Computed values

- Hf2S (No. 194), neutral S-site vacancy, 24-atom cell, S-rich: MACE-MPA-0 (machine-learned potential) formation energy 4.1 eV
- Rh2O3(II)-type Al2O3, neutral Al-site vacancy, 40-atom cell, O-rich: PBE formation energy 3.9 eV
- ZrCuSiAs (No. 129), neutral Cu-site vacancy, 32-atom cell, from the pure elements: SevenNet-0 (machine-learned potential) formation energy 0.0 eV
- Sr2GaTaO6 (No. 87), neutral O-site vacancy (4-fold site), 30-atom cell, from the pure elements: PBEsol formation energy 5.5 eV
- gamma-Cu5Zn8, neutral Zn-site vacancy (11-fold site), 26-atom cell, Zn-rich: MACE-MPA-0 (machine-learned potential) formation energy 0.6 eV
- ZnGeP2 (No. 115), neutral Zn antisite on the Ge site, 32-atom cell, from the pure elements: r²SCAN formation energy 0.8 eV
- ZrTi3Si3Ge (No. 6), neutral Ti-site vacancy (site 1 of 3), 32-atom cell, from the pure elements: PBEsol formation energy 3.3 eV
- TaMoSe4 (No. 187), neutral Mo-site vacancy, 24-atom cell, from the pure elements: PET-MAD-S 1.6 (machine-learned potential) (remark: doubtful: it includes the strain energy of another functional's geometry) formation energy 5.1 eV